[rVV10] gamma-indium monoselenide (space group R3m, No. 160), substitutional W on the In site (W_In) (site 2 of 2), 1 out of 14 (remark: doubtful: the moment doesn't fit the electron count, so bands are partly filled on this k-mesh): net μ_spin per cell = 1.997 Bohr magnetons, highest spin magnetic moment among all atomic sites = 1.040 Bohr magnetons
[AM05] InAlAsSb (space group P3m1), neutral In-on-As antisite, 36-atom cell (remark: doubtful): net μ_spin per cell = 0.248 Bohr magnetons, highest spin magnetic moment among all atomic sites = 0.031 Bohr magnetons